With DFT-PBEsol, we obtain for TiCo2In (Fm-3m, cubic) a ΔHf of -0.3 eV atom⁻¹.
With r²SCAN+rVV10, we obtain for MoFeCoPb (F-43m, cubic) a ΔHf of 0.6 eV atom⁻¹.
Calculations on L10 ZnPt (P4/mmm, tetragonal) with DFT (LDA) yield a ΔHf of -0.6 eV atom⁻¹.
With DFT-PBEsol, we obtain for CaIn2O4 (P21/m, monoclinic) a ΔHf of -2.0 eV atom⁻¹.